First-principles data

Compound & Space group & System & Method & Result \\
\hline
CaMgPb2P4 & Aem2 & - & MACE-MPA-0 (machine-learned potential) & formation enthalpy -0.13 eV per atom \\
MgYNi4 & F-43m & +2% uniaxial strain along [110] & PET-OMat-S (machine-learned potential) & average volume per atom 14.3 Å3/atom \\
C16H22S8 & No. 2 & - & r2SCAN+D3(BJ) & formation enthalpy -0.05 eV per atom \\
Gd6TaO12 & No. 148 & - & HSE06 & calculated VBM–CBM gap 0.00 eV \\